Na2HgSnS4 [I-42m] | r2SCAN | magnetization M: 0.0 μB/atom